First-principles data

When monoclinic C₄I₂F₆Te (C2/c) is calculated with r²SCAN+D3(BJ), the average I-site bond length (first coordination sphere) is 2.943 Å.
We ran r²SCAN+rVV10 on monoclinic GeIBr (C2/m) and found that its average I-site bond length (first coordination sphere) is 2.930 Å.
When monoclinic C₅H₅I₃GaN (P2₁/c) is calculated with rVV10, the average I-site bond length (first coordination sphere) is 2.570 Å.
When monoclinic C₈H₄I₂O₂ (C2/c) is calculated with r²SCAN+D3(BJ), the average I-site bond length (first coordination sphere) is 2.071 Å.
When monoclinic CH₃I (P2₁/c) is calculated with rVV10, the average I-site bond length (first coordination sphere) is 2.177 Å.
When C3H5AuIN (P21/m) is calculated with HSE06+D3, the average I-site bond length (first coordination sphere) is 2.549 Å.
When monoclinic BaPbHgO₂I₂ (Cm) is calculated with r2SCAN, the average I-site bond length (first coordination sphere) is 3.848 Å.